Calculated properties

We ran GGA-PBEsol on Cd1 Mg1 Se2 Te2 Zn2 (Pm, No. 6) and found that its electron effective mass is 0.10 m_e.